First-principles data

KScTe2 (#166) by PBE → computed band gap Eg 0.84 eV
Cs6Cu3Cl10 (Fmmm) by r2SCAN+rVV10 → mean atomic volume 33.0 Å3/atom
Cu2Hg3S4 (#2) by r2SCAN+rVV10 → E_f -0.20 eV per atom
CsCu3OTe (#156) by r2SCAN → E_f -0.53 eV per atom
AsRhSc (#62) by r2SCAN → density 7.53 g/cm^3, energy relative to competing phases -78 meV atom⁻¹, atomisation energy per atom 5.32 eV per atom, electronic density of states at the Fermi level N(EF) 0.73 per eV per atom
BaRuVF9 (R3m) by r2SCAN+rVV10 → net magnetization 0.00 Bohr magnetons per atom
GeLiLuO4 (#63) by r2SCAN → mean atomic volume 12.0 Å3/atom
monoclinic CdH2O2 by r2SCAN+rVV10 → density 4.96 g/cm^3, energy relative to competing phases -24 meV atom⁻¹, atomisation energy per atom 3.53 eV per atom [lab value: density 4.81 g/cm³ (γ, monoclinic Im, powder, directly measured density, not X-ray)]
BFLiO4P (#4) by HSE06 → computed lowest direct bandgap 8.59 eV
Ni2O2F (P-1) by r2SCAN → E_f -1.37 eV per atom
Li3V5O8 (R-3m) by r2SCAN+U → E_f -2.40 eV per atom
BaHP (#11) by HSE06 → computed band gap Eg 1.37 eV